{"compound": "Rh(hfac)(CO)2* → Rh(hfac)(CO)* + CO* on Rh(111) + 7.6 O/nm²", "system": "1.57 nm² cell, hfac: hexafluoroacetylacetonate", "method": "optB88-vdW//rev-vdW-DF2", "remark": "the same calculation in rev-vdW-DF2 missed its lab check on clean surfaces' barriers; the layer rearranges into a higher form than its reference, and a lower one may exist; the layer has a lower arrangement that the search missed; the search may have missed a lower arrangement of the layer", "reaction barrier measured from the adsorbed reactant [eV]": 0.56}
{"compound": "reaction Ir(cod)(Cp)* → Ir(cod)* + (Cp)* on Ir(100)", "system": "cod: 1,5-cyclooctadiene", "method": "rev-vdW-DF2", "remark": "this method missed its lab check; DFT didn't follow the whole path", "reaction barrier measured from the adsorbed reactant [eV]": 0.22, "saddle-point energy with respect to the gaseous reactant [eV]": -1.56}
{"compound": "the reaction N2H4* → NH2NH* + H* on Ru(10-15) precovered with 1.2 chd per nm²", "system": "1.69 nm² cell, chd: 1,3-cyclohexadiene", "method": "optB88-vdW//rev-vdW-DF2", "remark": "the same calculation in rev-vdW-DF2 missed its lab check on clean surfaces' barriers", "reaction barrier measured from the adsorbed reactant [eV]": 0.77, "reverse activation energy relative to the separately adsorbed products [eV]": 1.50}
{"compound": "Co(CO)3(NO)* dissociation to Co(CO)3* and NO* on the Si-terminated CoSi2(111) surface at a precoverage of 5.4 I nm⁻²", "system": "periodic surface cell of 1.12 square nanometres", "method": "optB88-vdW//rev-vdW-DF2", "remark": "the same calculation in rev-vdW-DF2 missed its lab check on clean surfaces' barriers; only an estimate, as no saddle converged", "reaction barrier measured from the adsorbed reactant [eV]": 1.27, "saddle-point energy with respect to the gaseous reactant [eV]": 0.82}
{"compound": "the reaction SiHCl3* → SiCl3* + H* on Ni/Si-terminated NiSi(111) precovered with 2.6 PF3 per nm²", "system": "1.16 nm² cell", "method": "rev-vdW-DF2", "remark": "this method missed its lab check on clean surfaces' barriers", "reaction barrier measured from the adsorbed reactant [eV]": 0.81, "saddle-point energy with respect to the gaseous reactant [eV]": 0.45, "ETS(covered) − ETS(clean), both relative to the gas phase [eV]": 0.55}
{"compound": "reaction Al(CH3CH(CH2)CH3)(Me-amd)* → Al(Me-amd)* + CH3CH(CH2)CH3* on Al/Cu-terminated θ-CuAl2(101)", "system": "Me-amd: N,N'-dimethylacetamidinate", "method": "r2SCAN+rVV10//rev-vdW-DF2", "remark": "the same calculation in rev-vdW-DF2 missed its lab check", "reaction barrier measured from the adsorbed reactant [eV]": 0.61}
{"compound": "the reaction N2H4* → 2 NH2* on Mo(110) precovered with 4.5 N(CH3)2 per nm²", "system": "1.12 nm² cell", "method": "r2SCAN+rVV10//rev-vdW-DF2", "remark": "the same calculation in rev-vdW-DF2 missed its lab check on clean surfaces' barriers; the layer rearranges into a higher form than its reference, and a lower one may exist; the barrier may be too high, as the path starts above the reactants' lowest state", "reaction barrier measured from the adsorbed reactant [eV]": 0.90, "reverse activation energy relative to the separately adsorbed products [eV]": 3.99}
{"compound": "the reaction MoF6* → MoF5* + F* on Mo/Si-terminated tetragonal MoSi2(110)", "method": "optB88-vdW//rev-vdW-DF2", "remark": "the same calculation in rev-vdW-DF2 missed its lab check; DFT didn't follow the whole path", "reaction barrier measured from the adsorbed reactant [eV]": 0.21, "saddle-point energy with respect to the gaseous reactant [eV]": -1.99}
{"compound": "reaction Al(EtCp)(CH3)2* → Al(EtCp)(CH3)* + CH3* on Al-terminated NiAl(100)", "method": "rev-vdW-DF2", "remark": "this method missed its lab check; an adsorbate's ring lies on the surface, and has nearly left its metal", "reaction barrier measured from the adsorbed reactant [eV]": 0.48}
{"compound": "the reaction CH3C(CH2)NC(CH2)NC(CH2)CH3* → CH3C(CH)NC(CH2)NC(CH2)CH3* + H* on Al/Cu-terminated η2-CuAl(001) (axes b < c < a)", "method": "RPBE//rev-vdW-DF2", "reaction barrier measured from the adsorbed reactant [eV]": 1.15}
{"compound": "the reaction Al(dmap)Cl* → AlCl* + dmap* on Al-terminated Ni2Al3(10-11)", "system": "dmap: 1-dimethylamino-2-propoxide", "method": "optB88-vdW//rev-vdW-DF2", "remark": "the same calculation in rev-vdW-DF2 missed its lab check; DFT didn't follow the whole path", "reaction barrier measured from the adsorbed reactant [eV]": 1.24}
{"compound": "the reaction MoBr4* → MoBr3* + Br* on Si-terminated Mo3Si(110) precovered with 8.9 Si per nm²", "system": "1.35 nm² cell", "method": "RPBE//rev-vdW-DF2", "remark": "an adsorbed state may be short-lived; the saddle has no imaginary mode on a rigid slab", "reaction barrier measured from the adsorbed reactant [eV]": 0.00}